Task: estimate the r2SCAN+rVV10 result for an isolated Cu adatom at an Ru-alloyed A-type step edge on Cu(111) (Ru in alternate edge sites) (remark: the added element's arrangement is assumed).
Answer: energy change for attachment to the step from the lower terrace, relative to the terrace site -0.826 eV